Simulation summary

compound & symmetry & method & ΔH$_f$ [eV/atom] \\
\hline
Ag$_2$AlBS$_4$ & #17 & DFT (r2SCAN) & -0.60 \\